Crystal  Symmetry  System  Theory  Remark  Result
Ga1 Ge1 O3  P-31m, No. 162  -  MS2  doubtful: it includes the strain energy of another functional's geometry  ΔH_f -1.67 eV atom⁻¹
BiGaO3  Pcca  +1.2% uniaxial strain along [001]  GGA-PBEsol  -  calculated minimum direct energy gap 1.894 eV
C1 Sn1 Ti2  R-3m, No. 166  -  GGA-PBEsol  -  phonon resistivity ρ_ph perpendicular to c at room temperature 15.57 μΩ-cm; ρ_c (phonon-limited, 300 K) 33.20 μΩ-cm; EPC constant λ 0.333; mean free path of electrons at room temperature 6.855 nm
Cd1 In1 Ir1 Rh1  F-43m, No. 216  -  LDA+SOC  without LO-TO splitting  maximum zone-center phonon frequency (no LO-TO splitting) 193 cm-1
S2 Se3 Te2 Zn7  R3m, No. 160  -  GGA-PBEsol  -  elastic constant C13 36.84 GPa; elastic constant C33 116.5 GPa; elastic constant C44 24.14 GPa; Hill-averaged Poisson ratio 0.303; polycrystalline P-wave velocity 4.363 km/s; speed of sound (shear waves, polycrystal) 2.320 km/s
Au3 Br6 Cs1 K2  C2/m, No. 12  -  LDA  -  calculated bandgap energy 3.01 eV
NiRhAl2  R3m  on the lattice of NiAgAl2  HSE12s+SOC  -  calculated bandgap energy 0.00 eV
Al1 Ga1 In1 Sb3  Pmm2, No. 25  -  GGA-PBEsol  -  B_0 49 GPa